DFT results

formula	space group	case	functional	¹³C hyperfine A-tensor eigenvalue closest to zero [MHz]	intermediate-magnitude principal value of the ¹³C hyperfine tensor [MHz]	A(¹³C) principal value (largest in magnitude) [MHz]	core-polarization contribution to the ¹³C isotropic hyperfine coupling constant [MHz]
4H-SiC	P63mc	As on Si's site next to a vacancy of Si, 4H polytype, charge -1, spin 1, on the quasi-cubic site of Si and the quasi-cubic site of Si, about C1 symmetry, nucleus: C with 3 Si at 1.83 to 1.84 Å, with the most spin	HSE06	31.2	32.1	119	-33.5